diamond cubic Si, C interstitial (Cᵢ), charge -1, spin 1/2, about Cs symmetry, nucleus: Si with 4 Si at 2.32 to 2.36 Å, 3.68 Å from the atom with the most spin, mean of 2 alike by HSE -> Voronoi atomic spin population ρ 0.027 electrons, Ns↑ − Ns↓ in the atom's PAW sphere 0.003 electrons, site-projected net spin of p character (PAW sphere) 0.006 electrons, atomic d spin population ρd (PAW sphere) 0.001 electrons